DFT results

Within DFT-HSE06, KNbTeO6 (#46) is found to have a calculated least direct gap of 4.43 eV.